With HSE06 on r²SCAN geometries, we obtain for an In atom (bonded to 5 O; 3.75 Å from the defect) at interstitial H (charge -1; as H on metal; nearest metals In at 1.8 Å, Ga at 2.7 Å, In at 2.9 Å, Ga at 3.3 Å and Ga at 3.7 Å) in a-In–Ga–Zn–O with cation ratio In:Ga:Zn = 2:2:1 (remark: such values missed their lab check, which had only other elements; a learned potential made the glass; usually not the lowest form at this charge; includes a lasting rearrangement of the glass) a ¹¹⁵In nuclear quadrupole coupling constant (C_Q) of 150 MHz.

Calculations on an In atom (bonded to 6 O; 3.84 Å from the defect) at interstitial H (charge -1; as H on metal; nearest metals Ga at 1.6 Å, In at 2.1 Å, Ga at 2.9 Å, Ga at 3.3 Å and Ga at 3.7 Å) in a-In–Ga–Zn–O with cation ratio In:Ga:Zn = 2:1:1 with r²SCAN (remark: such values missed their lab check, which had only other elements; a learned potential made the glass; usually not the lowest form at this charge; includes a lasting rearrangement of the glass; the sign means little, as η is near 1) yield a ¹¹⁵In nuclear quadrupole coupling constant (C_Q) of -108 MHz and a η (EFG) of 0.98.

Calculations on an In atom (bonded to 4 O at 2.03 to 2.12 Å) in amorphous InGaZnO4 (cooled at 270 K/ps) (defect-free, quenched sample 7) with LAK on r²SCAN geometries (remark: such values missed their lab check, which had only other elements; a learned potential made the glass) yield a ¹¹⁵In nuclear quadrupole coupling constant (C_Q) of 185 MHz.

With r²SCAN, we obtain for an In atom (bonded to 6 O; 3.23 Å from the defect) at an O vacancy (charge 0; the missing O was bonded to 1 In and 2 Ga; nearest metals Ga at 1.6 Å, In at 1.6 Å, Ga at 2.7 Å, Ga at 3.0 Å and In at 3.2 Å) in amorphous In-Ga oxide (In:Ga = 1:1) (remark: such values missed their lab check, which had only other elements; a learned potential made the glass; the sign means little, as η is near 1) a ¹¹⁵In nuclear quadrupole coupling constant (C_Q) of 185 MHz and a η (EFG) of 0.94.

Calculations on an In atom (bonded to 6 O at 2.11 to 2.32 Å) in a-In–Ga–Zn–O with cation ratio In:Ga:Zn = 3:2:1 (undefected host, quenched structure no. 2) with r²SCAN with semicore states (remark: such values missed their lab check, which had only other elements; a learned potential made the glass) yield a ¹¹⁵In nuclear quadrupole coupling constant (C_Q) of 235 MHz.

Calculations on an In atom (bonded to 6 O at 2.07 to 2.31 Å) (the higher in coupling of 2 such) in indium zinc oxide (amorphous, 1 In per 1 Zn) (undefected host, quenched structure no. 2) with r²SCAN with semicore states (remark: such values missed their lab check, which had only other elements; a learned potential made the glass) yield a ¹¹⁵In nuclear quadrupole coupling constant (C_Q) of 200 MHz.

With LAK on r²SCAN geometries, we obtain for an In atom (bonded to 5 O; to 6 O without the defect; 2.18 Å from the defect) at an O vacancy (charge +2; the missing O was bonded to 3 In and 1 Zn; nearest metals In at 2.1 Å, In at 2.2 Å, Zn at 2.3 Å, In at 2.7 Å and Zn at 3.2 Å) in indium zinc oxide (amorphous, 2 In per 1 Zn) (remark: such values missed their lab check, which had only other elements; a learned potential made the glass; includes a lasting rearrangement of the glass) a ¹¹⁵In nuclear quadrupole coupling constant (C_Q) of 237 MHz.

With r²SCAN, we obtain for an In atom (bonded to 5 O; to 6 O without the defect; 2.51 Å from the defect) at an O vacancy holding one H (charge +1; as H on metal; the missing O was bonded to 1 In, 1 Ga and 2 Zn; nearest metals Zn at 1.8 Å, Zn at 2.1 Å, In at 2.5 Å, Ga at 2.9 Å and Zn at 3.4 Å) in a-In–Ga–Zn–O with cation ratio In:Ga:Zn = 4:2:3 (remark: such values missed their lab check, which had only other elements; a learned potential made the glass; the sign means little, as η is near 1) a ¹¹⁵In nuclear quadrupole coupling constant (C_Q) of -167 MHz and a η (EFG) of 0.90.